Crystal & Space group & System & Functional & f_max of the magnon dispersion at room temperature [THz] & Linewidth of the highest spin-wave mode at room temperature [THz] & Néel point adopted for the spin-dynamics calculation [K] \\
\hline
SrTmCuFeO5 & P4mm & couplings: orders-hse06, transition: Néel, kelvin: 300 & UppASD on a fit to orders in HSE06 & 79.3 & 3.8 & 765 \\
FeRuO4 & I4_1md, No. 109 & couplings: orders-hse06, transition: Néel, kelvin: 300 & UppASD on a fit to orders in HSE06 & 22.1 & 1.9 & 605 \\
Mn6As2Te3 & Cmme, No. 67 & couplings: orders-hse06, transition: Néel, kelvin: 300 & UppASD on a fit to orders in HSE06 & 38.8 & 2.4 & 792 \\